First-principles data

Within r2SCAN+rVV10, ilmenite-type TlSbO3 (R-3) is found to have a shear elastic modulus of 26 GPa and an elastic modulus (E) of 65 GPa.

Within r²SCAN, Ca$_{7}$AlIr$_{16}$O$_{48}$ (Cm, No. 8) is found to have a shear elastic modulus of 46 GPa and an elastic modulus (E) of 120 GPa.

Within r²SCAN, Ag$_{18}$FeN$_{6}$Se$_{5}$O$_{18}$ (P3, No. 143) is found to have a shear elastic modulus of 11 GPa and an elastic modulus (E) of 32 GPa.

Within r²SCAN, Y5In2O (Pnma) is found to have a shear elastic modulus of 33 GPa and an elastic modulus (E) of 83 GPa.

Within r2SCAN+rVV10, Sm2Te5 (Cmcm) is found to have a shear elastic modulus of 26 GPa and an elastic modulus (E) of 67 GPa.

Within r2SCAN+rVV10, Bi$_{3}$Te$_{2}$Se (P-3m1, No. 164) is found to have a shear elastic modulus of 19 GPa and an elastic modulus (E) of 47 GPa.

Ba2Lu(BO3)2Cl (P21/m) was studied in r2SCAN+rVV10, where its shear elastic modulus equals 35 GPa and its elastic modulus (E) equals 93 GPa.

2H-TaS$_{2}$ (P6$_{3}$/mmc, No. 194) (spin polarization neglected) was studied in r2SCAN+rVV10, where its shear elastic modulus equals 34.6 GPa and its elastic modulus (E) equals 85.6 GPa.

Within r2SCAN+rVV10, Ca$_{2}$Ti$_{3}$O$_{8}$ (C2/m, No. 12) is found to have a shear elastic modulus of 59 GPa and an elastic modulus (E) of 155 GPa.

CaZnO2 (Pnma) was studied in r2SCAN+rVV10, where its shear elastic modulus equals 67 GPa and its elastic modulus (E) equals 170 GPa.

MgPd$_{5}$Sb (P4/mmm, No. 123) was studied in r²SCAN, where its shear elastic modulus equals 51 GPa and its elastic modulus (E) equals 138 GPa.

Sr2NiUO6 (P21/c) was studied in r2SCAN+U+rVV10, where its shear elastic modulus equals 54 GPa and its elastic modulus (E) equals 143 GPa.

Within r2SCAN+rVV10, KGa3 (I-4m2) is found to have a shear elastic modulus of 26 GPa and an elastic modulus (E) of 65 GPa.

LiSb$_{3}$O$_{8}$ (C2/c, No. 15) was studied in r²SCAN, where its shear elastic modulus equals 81.5 GPa and its elastic modulus (E) equals 204 GPa.

BaNb$_{4}$O$_{6}$ (P4/mmm, No. 123) was studied in r²SCAN, where its shear elastic modulus equals 121 GPa and its elastic modulus (E) equals 303 GPa.

kesterite Cu$_{2}$ZnSiTe$_{4}$ was studied in r²SCAN, where its shear elastic modulus equals 28 GPa and its elastic modulus (E) equals 73 GPa.